DFT results

crystal, space group, theory, bulk modulus B [GPa]
Y₅Mo₂O₁₂, No. 12, DFT (r2SCAN), 171